DFT results

| crystal | case | functional | distance from central Te to ligand I [Å] | bond angle ∠(I–Te–I) [deg] |
|---|---|---|---|---|
| gaseous TeI2⁻ | doublet, anion of: tellurium diiodide | ωB97X-D3(BJ) | 2.855 | 151 |